Calculated properties

Crystal & Symmetry & Theory & Result \\
\hline
orthoenstatite-type MgGeO$_3$ & - & r²SCAN & magnetization M 0.00 μB/atom \\
Rb$_3$Sn$_2$O$_3$Br & P$\bar{3}$m1, #164 & r2SCAN+rVV10 & ΔH$_f$ -1.69 eV atom⁻¹ \\
α-Ga$_4$GeO$_8$ & C2/m, #12 & r²SCAN & density ρ 5.65 g/cc; energy relative to competing phases 1 meV atom⁻¹; E$_{coh}$ 4.94 eV atom⁻¹ \\
LiVWO$_6$ & R3, #146 & HSE & calculated minimum direct band gap 3.97 eV \\